Computed values

## trigonal Pb2EuI6 (P-31m, no. 162), temperature: 300
r²SCAN+rVV10 results
share of the heat-carrying phonons' scattering that is by four-phonon collisions at 300 K by the Boltzmann equation in r2SCAN: 20.4 %
free path beyond which half of the heat is carried at 300 K by the Boltzmann equation in r2SCAN: 14.0 nm